Calculated properties

[r2SCAN+rVV10] NiAl(110) with 1.1 F per nm² on its terrace, etch step *Ni + *F → NiF(g) (the Ni is an adatom, and takes F from the terrace), 0.92 nm² cell (remark: another form of the site takes a further ligand with no barrier; the open-shell product is less sure): zero-point correction to the reaction energy (to the separated products) = -0.03 eV
[r2SCAN+rVV10] Si0.5Ge0.5(100)(2×1) with one H per dimer atom, etch step (*Ge)2(*SiH)GeH + H2O2(g) → (*Ge)(*SiH)GeH(OH) + *Ge(OH) (H2O2 breaking the Ge-Ge back bond), 1.22 nm² cell (remark: one random arrangement of the alloy; other bonds change too): zero-point correction to the reaction energy (from the separated reactants to the product) = 0.04 eV
[r2SCAN+rVV10] bare monoclinic HfO2(001), etch step SF4(g) → F (on 1 Hf) + F (on 2 Hf) + SF2 (on 1 O) (SF4 breaking its S-F bond), 1.06 nm² cell (remark: the surface is metastable, as it has a lower form): zero-point correction to the reaction energy (from the separated reactants to the product) = 0.03 eV
[r2SCAN+rVV10] Si(100)-(2×1), with one H on each dimer atom, etch step (*O)2(*SiH)SiH + H(g) → (*O)(*SiH)SiH• + *OH (H• breaking the Si-O back bond, from the O side; O inserted in two of its back bonds), 1.18 nm² cell: zero-point correction to the reaction energy (from the separated reactants to the product) = 0.23 eV